DFT results

r2SCAN + spin-orbit coupling + Boltzmann transport with a constant mean free path predicts that ZrPdSi (Pnma) (r2SCAN-relaxed structure, b < a < c) (remark: the same calculation in r2SCAN missed its lab check; its Fermi surface is small, so slight doping could change this greatly) has a 295 K ordinary Hall coeff. (low field, B along a, − for electrons, + for holes) of -197 ×10⁻¹⁰ m³/C, a normal Hall coefficient at 295 K (low field along b, negative for n-type conduction) of 87.9 ×10⁻¹⁰ m³/C, an initial slope dρ_H/dB of the ordinary Hall resistivity at 295 K for B ∥ c (negative if electron-like) of 60.8 ×10⁻¹⁰ m³/C and a direction-averaged initial slope dρ_H/dB of the ordinary Hall resistivity at 295 K (negative if electron-like) of -15.9 ×10⁻¹⁰ m³/C. DD-PBE0 on HSE06 geometries gives N on O's site next to N on O's site in monoclinic HfO2 (P21/c) (charge -1, spin 1/2, on the O site with 4 Hf at a mean 2.20 Å and the O site with 4 Hf at a mean 2.20 Å, about Ci symmetry, nucleus: Hf with 6 O at 2.04 to 2.26 Å and 1 N at 2.17 Å, 2.17 Å from the atom with the most spin, mean of 2 alike) (remark: this charge is never the stable one; the isotropic part lacks core polarization) a ¹⁷⁷Hf Fermi contact hyperfine interaction of 11.6 MHz and a ¹⁷⁷Hf dipolar HFC A_dip (A∥ = A_iso + 2A_dip) of 2.20 MHz. rev-vdW-DF2 predicts that Al3Sc(111) slab, Al/Sc-terminated, with adsorbed atomic P (remark: this method missed its lab check) has a formation energy w.r.t. PH3(g) + H2(g) of -1.27 eV. ωB97M(2)//PBE0-D3(BJ) gives the gas-phase reaction WCl(NMe2)5 → W(NMe2)5 + Cl (remark: the functionals disagree widely) a DH_298 (bond dissociation enthalpy) of 362.0 kJ mol⁻¹.